DFT results

Task: estimate the LDA result for MoTc2C2 [P63/mmc].
Answer: reflectivity at 58.4 nm (TDDFT) 35.3 %, reflectivity at 30.4 nm (TDDFT) 1.08 %, absorption length at 58.4 nm (TDDFT) 4.7 nm and absorption length at 30.4 nm (TDDFT) 11.7 nm

Task: estimate the r²SCAN result for iridium oxide [P42/mnm].
Answer: reflectivity at 58.4 nm (TDDFT) 13.1 %, reflectivity at 30.4 nm (TDDFT) 2.47 %, absorption length at 58.4 nm (TDDFT) 6.5 nm and absorption length at 30.4 nm (TDDFT) 11.2 nm

Q: What does r²SCAN give for Mo2IrB6 [Cmcm]?
A: The reflectivity at 58.4 nm (TDDFT) is 40.1 %, the reflectivity at 30.4 nm (TDDFT) is 1.33 %, the absorption length at 58.4 nm (TDDFT) is 6.0 nm and the absorption length at 30.4 nm (TDDFT) is 13.6 nm.

Q: What does r²SCAN give for LaNb3O8 [Amm2]?
A: The reflectivity at 58.4 nm (TDDFT) is 5.6 %, the reflectivity at 30.4 nm (TDDFT) is 1.53 %, the absorption length at 58.4 nm (TDDFT) is 9.4 nm and the absorption length at 30.4 nm (TDDFT) is 11.6 nm.